DFT-LDA gives a P substitutional on S in CuAg2SbS4 in I-42m (1 in 16) (remark: doubtful: it includes the strain energy of another functional's geometry) a substitution energy of 1.01 eV. HSE06 hybrid DFT predicts that the (10-10) surface of CoPtCu4 in P-3m1 (6.7 Å film) has a density of states within about 0.2 eV of the Fermi level of 0.270 states/eV per atom, a spin polarisation near the Fermi level of -1.46 % and a largest spin moment on one atom of 2.122 μB. r2SCAN meta-GGA predicts that a Sr substitutional on Ti in Heusler AlCo2Ti in Fm-3m (1 in 8) has a density of states within about 0.4 eV of the Fermi level of 0.409 states/eV per atom, a spin polarisation near the Fermi level of 65.42 %, a net spin moment of the cell of 6.004 μB and a largest spin moment on one atom of 0.734 μB. HSE12s predicts that the (100) surface of Ga2ZnMgSr in I-4m2 (6.5 Å film) (remark: doubtful: it includes the strain energy of another functional's geometry) has a surface energy of 0.95 J/m2.